Simulation summary

1. reaction Ru(cymene)(tmm)* → Ru(tmm)* + cymene* on Ru(0001) precovered with 10.1 H per nm², 1.59 nm² cell, cymene: p-cymene, tmm: trimethylenemethane: rev-vdW-DF2 (remark: the search may have missed a lower arrangement of the layer; DFT didn't follow the whole path) transition-state Ru–C bond length for the bond being broken 2.30 angstrom, magnitude of the TS imaginary frequency with the slab atoms held fixed 66 cm⁻¹, net Bader charge of the adsorbate at the transition state -0.24 e, ZPE(TS) − ZPE(reactant state) -0.09 eV